Computed values

zinc-blende AlP, interstitial Ru atom (Ru<sub>i</sub>)
functional: hybrid DFT (HSE06)
d<sub>min</sub>(Ru–Al), q = +2: 2.53 angstrom
d<sub>min</sub>(Ru–Al), q = +1: 2.49 angstrom
d<sub>min</sub>(Ru–Al), q = 0: 2.47 angstrom
d<sub>min</sub>(Ru–P), q = -2: 2.47 angstrom

amorphous Ta<sub>2</sub>O<sub>5</sub> surface bearing 4.7 OH groups per nm², reaction O-[C3H9Si]* + HfCl4 → O-HfCl3* + [C3H9Si]Cl at a full inhibitor layer of (dimethylamino)trimethylsilane (bound by SiMe3(NMe2) + H* → SiC3H9* + C2H7N; 3.9 per nm²), 1.27 nm² slab cell, gas phase at 10 Pa
functional: transition-state theory on rev-vdW-DF2//r²SCAN+rVV10
remark: not checked against measurements; a higher saddle may lie on the way; one patch of a glass that a learned potential made; the slab has a lower form; with estimated vibrations
log10 of the net rate per site in s⁻¹ at 150 °C, for this reaction in the absence of competing ones: -25.5
log10 of the net rate per site in s⁻¹ at 250 °C, for this reaction in the absence of competing ones: -20.7
log10 of the net rate per site in s⁻¹ at 350 °C, for this reaction in the absence of competing ones: -17.4